First-principles data

When FeIr3 (No. 221) (-0.8% uniaxial strain along [001]) is calculated with r2SCAN, the magnetization M is 0.0 Bohr magnetons per atom.
When BiIn2S (No. 123) is calculated with HSE06, the bulk modulus is 56 GPa.